DFT results

1. H interstitial in 2:2:1 (In:Ga:Zn) amorphous In-Ga-Zn oxide, 168-atom supercell, sample 8: DD-PBE0 (remark: a learned potential made the glass; the activation energy is too high, to judge by measurements) macroscopic migration barrier, highest saddle on the easiest long-range path minus deepest-site energy, q = +1 1.07 eV
2. interstitial H in amorphous SnO2, 156-atom sample no. 6: HSE06 (relaxed in HSE06) (remark: a learned potential made the glass; the activation energy is too high, to judge by measurements on In-Ga-Zn oxides) macroscopic migration barrier, highest saddle on the easiest long-range path minus deepest-site energy, q = +1 1.39 eV
3. vacant O site in amorphous In–Ga–Zn oxide (In:Ga:Zn = 2:1:2), 161-atom supercell, sample 1: r2SCAN (remark: a learned potential made the glass; not checked against measurements; corrected for the glass's own relaxation) macroscopic migration barrier, highest saddle on the easiest long-range path minus deepest-site energy, q = +2 1.54 eV
4. interstitial H in amorphous In-Sn-Zn oxide (In:Sn:Zn = 4:1:1), 150-atom sample no. 4: HSE06 (remark: a learned potential made the glass; the activation energy is too high, to judge by measurements on In-Ga-Zn oxides) macroscopic migration barrier, highest saddle on the easiest long-range path minus deepest-site energy, q = +1 1.25 eV